formula	symmetry	case	method	remark	result
Al₂GaNiAu₂Ti₃	Amm2	at the lattice parameters of Ti₃Rh₂NiGaAl₂	BLYP	-	D(E) averaged from about 0.2 eV below to about 0.2 eV above EF 0.739 states/eV per atom
NbW₂Ta₂	I4mm	-	r²SCAN	-	D(E) averaged from about 0.2 eV below to about 0.2 eV above EF 0.855 states/eV per atom
L12 Al₃Ti	-	[110]–[001] shear strain: +4.5%	HSEsol	-	D(E) averaged from about 0.2 eV below to about 0.2 eV above EF 0.490 states/eV per atom; average vF 5.709 10⁵ m/s; strain energy per atom 7.994 meV per atom; σ_shear 3.992 GPa
CuAu₄	I4/mmm	-	TM	-	D(E) averaged from about 0.2 eV below to about 0.2 eV above EF 0.297 states/eV per atom
NbO	Pm3̄m	under 2.5 GPa pressure	HSE	-	D(E) averaged from about 0.2 eV below to about 0.2 eV above EF 0.254 states/eV per atom
GaRuAl	Cmcm	at the lattice parameters of MgRuGa	r²SCAN	doubtful: the average over energy may be far from the value at the Fermi level itself, and can even change the other way	D(E) averaged from about 0.2 eV below to about 0.2 eV above EF 0.271 states/eV per atom
Al₂Ni₃PdTi₂	P4̄m2	-	HSE	-	D(E) averaged from about 0.2 eV below to about 0.2 eV above EF 0.586 states/eV per atom
Zn₂RhCa	R3m	-	GGA-PBEsol	-	D(E) averaged from about 0.2 eV below to about 0.2 eV above EF 0.506 states/eV per atom; average vF 4.619 10⁵ m/s; isotropic shear modulus μ (Hill approximation) 24.15 GPa; Young's modulus E in the Hill approximation 64.23 GPa; single-crystal elastic constant C11 141.9 GPa; single-crystal elastic constant C12 81.19 GPa
Sn8PbSi	I-4	-	r²SCAN	-	D(E) averaged from about 0.2 eV below to about 0.2 eV above EF 0.031 states/eV per atom
Hf₃C₂P	P3̄m1	-	r²SCAN	-	D(E) averaged from about 0.2 eV below to about 0.2 eV above EF 0.178 states/eV per atom
In₂AgNiPd	P3m1	under 12 GPa pressure	LDA	-	D(E) averaged from about 0.2 eV below to about 0.2 eV above EF 0.479 states/eV per atom
Ga₃BiS₂Te₄	R3m	-	HSE06+D3(BJ)	-	D(E) averaged from about 0.2 eV below to about 0.2 eV above EF 0.221 states/eV per atom
AgRh₂Ca₂	Immm	-	r²SCAN+SOC	-	D(E) averaged from about 0.2 eV below to about 0.2 eV above EF 0.745 states/eV per atom
B2 CoSi	-	-	HSE	-	D(E) averaged from about 0.2 eV below to about 0.2 eV above EF 0.100 states/eV per atom; electron spin polarization in an energy window around EF 48.16 %; largest single-site spin moment (m_max) 1.078 μ_B
Ag₂Y₃Sc	P4/mmm	-	r²SCAN	-	D(E) averaged from about 0.2 eV below to about 0.2 eV above EF 0.950 states/eV per atom; direction-averaged ωp 3.189 eV; ħω_p,ab 3.668 eV; mean ρ0 × λ over crystal directions 16.88 10⁻¹⁶ Ω m²; in-plane ρ0 × λ (⊥ c) 13.00 10⁻¹⁶ Ω m²; product of resistivity and electron mean free path along the c direction 41.85 10⁻¹⁶ Ω m²
AgSnGe	F4̄3m	at the lattice parameters of SnPtGe	r²SCAN	-	D(E) averaged from about 0.2 eV below to about 0.2 eV above EF 0.483 states/eV per atom